Computed values

Q: What does r²SCAN give for Rh2TaGe (#139)?
A: The colour CIELAB (L*) is 77, the colour CIELAB (a*) is -1, the colour CIELAB (b*) is 1 and the colour CIELAB (C*) is 1.

Task: estimate the r²SCAN result for HfNb2Al4 (#139).
Answer: formation energy -0.41 eV per atom